DFT results

compound & case & method & remark & result \\
\hline
CoH(PF$_3$)$_4$_ads on cobalt (0001) & - & RPBE//rev-vdW-DF2 & the same calculation in rev-vdW-DF2 missed its lab check & adsorption energy (negative if bound) 0.36 eV; formation energy (against Co(s), HF(g), PH3(g) and H2(g)) -5.13 eV \\
N$_2$H$_4$ on acac-precovered Ru(0001) (2.5 acac/nm²) & 1.59 nm² cell, acac: acetylacetonate & RPBE//rev-vdW-DF2 & the same calculation in rev-vdW-DF2 missed its lab check on clean surfaces & adsorption energy (negative if bound) -0.94 eV \\
BuSH adsorbed on amorphous Si3N4 with 4.3 NH2 and 4.3 NH per nm² & coverage 0.86 per nm², intact & ωB97M-V//r2SCAN+rVV10 & not checked against measurements; one small patch, and a learned potential made the glass; the surface is metastable, as it has a lower form & adsorption energy (negative if bound) -0.77 eV \\
graphene-adsorbed AlCl₃ (free-standing sheet, no substrate) & coverage 0.77 × 10¹⁴ cm⁻², molecular state & rev-vdW-DF2//r2SCAN+rVV10 & not checked against measurements; counts from the monomer, though the vapour can be largely dimers & adsorption energy (negative if bound) -0.49 eV \\
SiH3CH3 adsorbed on Ni-terminated δ-Ni2Si(100) (axes b < a < c) & - & optB88-vdW//rev-vdW-DF2 & the same calculation in rev-vdW-DF2 missed its lab check & adsorption energy (negative if bound) -1.67 eV; formation energy (against CH4(g), SiH4(g) and H2(g)) -1.43 eV \\
Ni/Si-terminated NiSi(111) with adsorbed SiH$_3$Cl & - & optB88-vdW//rev-vdW-DF2 & the same calculation in rev-vdW-DF2 missed its lab check & adsorption energy (negative if bound) -0.41 eV; formation energy (against SiH4(g), HCl(g) and H2(g)) -1.20 eV \\
ClF$_3$ adsorption on clean P4_2/mnm SnO$_2$(110) & molecular adsorption, coverage 0.78 nm⁻² & HSE06-D3//r2SCAN+rVV10 & not checked against measurements; depends on the slab's thickness; at best metastable, as a reacted form is lower in r2SCAN+rVV10 & adsorption energy (negative if bound) -0.96 eV \\
H2O adsorbed on bare TiN(100) & coverage 0.86 per nm², intact & vdW-DF2 & the same calculation in r2SCAN+rVV10 missed its lab check & adsorption energy (negative if bound) -0.56 eV \\
MoCl$_4$ adsorbed on the Si-terminated (10$\bar{1}$1) surface of hexagonal MoSi$_2$ & - & RPBE//rev-vdW-DF2 & the same calculation in rev-vdW-DF2 missed its lab check; the surface itself rearranges; some starts fell apart, so it may be short-lived & adsorption energy (negative if bound) -0.78 eV; formation energy (against Mo(s), HCl(g) and H2(g)) -1.47 eV \\
Ta(NtBu)(NEt2)3 adsorbed on fluorinated monoclinic ZrO2(-111), with 18.0 F per nm² & molecular adsorption, coverage 0.56 nm⁻² & HSE06-D3//r2SCAN+rVV10 & not checked against measurements; the surface is metastable, as it has a lower form; a bond of the surface opens & adsorption energy (negative if bound) -1.91 eV \\
ZnCl$_2$ on the unhydroxylated clean wz-ZnO(10$\bar{1}$0) surface & molecular adsorption, coverage 0.75 nm⁻² & rev-vdW-DF2//r2SCAN+rVV10 & not checked against measurements & adsorption energy (negative if bound) -2.44 eV \\
Cr(CO)$_6$ adsorbed on H-terminated Si(100)-(2×1) with one H per dimer atom & molecular adsorption, coverage 0.85 nm⁻² & ωB97M-V//r2SCAN+rVV10 & not checked against measurements & adsorption energy (negative if bound) -0.49 eV \\
pyridine adsorbed on hydroxylated bixbyite Y2O3(111), with 3.1 bridging OH per nm² & molecular adsorption, coverage 0.52 nm⁻² & HSE06-D3//r2SCAN+rVV10 & not checked against measurements & adsorption energy (negative if bound) -1.20 eV \\
CH$_3$CCH_ads on rhodium (211) & - & optB88-vdW//rev-vdW-DF2 & the same calculation in rev-vdW-DF2 missed its lab check & adsorption energy (negative if bound) -2.95 eV; formation energy (against CH4(g) and H2(g)) 1.82 eV \\
HF on AlN(0001) with 75% of top Al sites capped by NH$_2$ and 25% by NH$_3$ & molecular adsorption, coverage 1.00 nm⁻² & HSE06-D3//r2SCAN+rVV10 & not checked against measurements; the slab has an unscreened polarization field; at best metastable, as a reacted form is lower in r2SCAN+rVV10 & adsorption energy (negative if bound) -0.41 eV \\
EtCOOH adsorbed on a free monolayer of MoS2 & molecular adsorption, coverage 0.72 nm⁻² & r2SCAN+rVV10 & not checked against measurements & adsorption energy (negative if bound) -0.38 eV \\
SiMe2(OMe)2 adsorbed on bare Cu(111) & molecular adsorption, coverage 1.14 nm⁻² & vdW-DF2 & the same calculation in r2SCAN+rVV10 missed its lab check & adsorption energy (negative if bound) -0.44 eV \\
Al(CH$_3$)$_2$F_ads on tungsten (110) & - & optB88-vdW//rev-vdW-DF2 & the same calculation in rev-vdW-DF2 missed its lab check; a bond is so stretched that an adsorbate may be little more than its pieces; some starts fell apart, so it may be short-lived & adsorption energy (negative if bound) -1.77 eV; formation energy (against Al(s), CH4(g), HF(g) and H2(g)) -2.10 eV \\
TaCl$_3$* on Si-terminated TaSi$_2$(10$\bar{1}$2) & - & optB88-vdW//rev-vdW-DF2 & the same calculation in rev-vdW-DF2 missed its lab check; the surface itself rearranges & adsorption energy (negative if bound) -4.19 eV; formation energy (against Ta(s), HCl(g) and H2(g)) -4.37 eV \\
As(OEt)3 adsorbed on hydroxylated α-Al2O3(0001), with 15.3 bridging OH per nm² & coverage 0.73 per nm², intact & rev-vdW-DF2//r2SCAN+rVV10 & not checked against measurements & adsorption energy (negative if bound) -0.99 eV \\
RuCp2 adsorbed on α-quartz SiO2(0001) with 9.7 geminal silanols per nm² & molecular adsorption, coverage 0.70 nm⁻² & RPA+rSE@PBEsol//r2SCAN+rVV10 & not checked against measurements & adsorption energy (negative if bound) -0.51 eV \\
clean Si-Co-Si trilayer-terminated CoSi$_2$(111) with adsorbed Si$_2$Cl$_6$ & molecular adsorption, coverage 0.91 nm⁻² & vdW-DF2 & not checked against measurements; at best metastable, as a reacted form is lower in r2SCAN+rVV10 & adsorption energy (negative if bound) -0.46 eV \\
SiH$_3$Cl adsorbed on Si-terminated C54 TiSi$_2$(111) with 8.8 × 10¹⁴ atoms/cm² of predeposited Si & slab cell with a surface area of 1.36 nm² & RPBE//rev-vdW-DF2 & the same calculation in rev-vdW-DF2 missed its lab check on clean surfaces & adsorption energy (negative if bound) 0.18 eV \\
tBuNH2 adsorbed on Si0.5Ge0.5(100)-(2×1), with one H on each dimer atom & molecular adsorption, coverage 0.82 nm⁻² & r2SCAN+rVV10 & not checked against measurements; one random arrangement of the alloy & adsorption energy (negative if bound) -0.35 eV \\